{"formula": "Ca₄Bi₂O", "sg": "I4/mmm", "xc": "TASK", "theoretical direct band gap [eV]": 2.180}
{"formula": "ScInAlN3", "sg": "P3m1", "case": "-2.25% uniaxial strain along [1-100], other dimensions held", "xc": "HSE12", "theoretical direct band gap [eV]": 3.777}
{"formula": "MgSrNF", "sg": "R3m", "xc": "HSE06 hybrid DFT", "theoretical direct band gap [eV]": 2.398}
{"formula": "La₆MoO₁₂", "sg": "R-3", "case": "(10-10) biaxial strain, ε = -0.75%", "xc": "optB88-vdW", "theoretical direct band gap [eV]": 2.484}
{"formula": "RbCdBiF₆", "sg": "P312", "xc": "r2SCANh", "theoretical direct band gap [eV]": 5.983}
{"formula": "2H-BaNiO3", "sg": "P63/mmc", "case": "+1% biaxial strain in the (0001) plane", "xc": "HSE06 hybrid DFT", "theoretical direct band gap [eV]": 3.240}
{"formula": "wurtzite BeTe", "case": "biaxially strained by +1.5% in the (11-20) plane, cell otherwise fixed", "measured": "unstrained BeTe (zinc blende, F-43m): smallest direct gap 4.1 eV (300 K, optical reflection)", "xc": "GW (G₀W₀@r2SCAN)", "theoretical direct band gap [eV]": 3.875}
{"formula": "Ba₃SSe₂", "sg": "P-3m1", "xc": "HSE06 hybrid DFT", "theoretical direct band gap [eV]": 3.089, "m_h* (harmonic average over directions) [m0]": 0.532}